DFT results

r2SCAN+rVV10 run on Ru(0001) slab with an ordered (2×2) overlayer of O adatoms in threefold hcp positions (¼ monolayer), C atom (bonded to 3 H and C) of intact adsorbed HexSH, 0.99 nm⁻² coverage finished: shortest bond length C-H = 1.09 Å, longest bond length C-H = 1.12 Å, bond length C-C = 1.52 Å, height above the adsorbate-free surface's top heavy atom = 1.8 Å
r2SCAN+rVV10+SOC run on Si-substitutional W in freestanding ML WSi2N4 (remark: an unsure charge correction; such values missed their lab check) finished: transition level above valence band (-1/-2) = 2.81 eV, transition level below conduction band (-1/-2) = -0.58 eV, transition level relative to the vacuum level (-1/-2) = -2.41 eV
r2SCAN run on amorphous In-Ga-Zn oxide (In:Ga:Zn = 1:3:2), O atom (bonded to 3 Ga and 1 Zn; 3.05 Å from the defect) at an O vacancy (charge +2; the missing O was bonded to 2 In, 1 Ga and 1 Zn; nearest metals In at 2.1 Å, Ga at 2.2 Å, Zn at 2.5 Å, Zn at 3.6 Å and In at 3.6 Å) (remark: not checked against measurements; a learned potential made the glass; without the cell's charged background, about 0.2 eV higher per unit of positive charge; with the core hole its sign may differ) finished: initial-state O 1s binding-energy shift (relative to its element's mean in the defect-free film) = 0.24 eV, initial-state O 1s binding-energy shift (relative to the same atom without the defect) = 0.13 eV
B3LYP-D4/C-PCM run on second transition state in the aqueous cleavage of the Si-Cl bond of SiCl3-Cl by water, 3 further explicit waters, in pure water, associative path; at this point: H transfer finished: Si-Cl distance (bond to the leaving group) = 2.122 Å, magnitude of the imaginary frequency = 531 cm-1